Simulation summary

Task: estimate the r²SCAN result for the Nd4SbTe3(100) surface [I4/mmm, No. 139].
Answer: work function 3.1 eV

Q: What does r²SCAN give for the Y3Ge4(010) surface [Cmcm, No. 63]?
A: The work function is 3.2 eV.

Q: What does r²SCAN give for the SmMnSi2(150) surface [Cmcm, No. 63]?
A: The work function is 3.8 eV.

Task: estimate the r²SCAN result for the SmMn6Sn6(11-20) surface [P6/mmm, No. 191].
Answer: work function 3.9 eV